Simulation summary

4H-silicon carbide, defect pair of boron at the silicon position and nitrogen at the carbon position, in its lowest form at each charge by DD-r2SCAN (remark: not checked against measurements) -> minimum principal component of the elastic dipole tensor for q = 0 (positive = expansive) -15.2 eV, intermediate eigenvalue of the elastic dipole tensor in charge state 0 (positive for lattice expansion) -15.2 eV, largest principal value of the elastic dipole tensor in charge state 0 (positive for lattice expansion) -0.4 eV
corundum (aluminum oxide), scandium at the aluminum position, in its lowest form at each charge by HSEsol (remark: not checked against measurements) -> minimum principal component of the elastic dipole tensor for q = 0 (positive = expansive) 10.4 eV, intermediate eigenvalue of the elastic dipole tensor in charge state 0 (positive for lattice expansion) 13.6 eV, largest principal value of the elastic dipole tensor in charge state 0 (positive for lattice expansion) 13.6 eV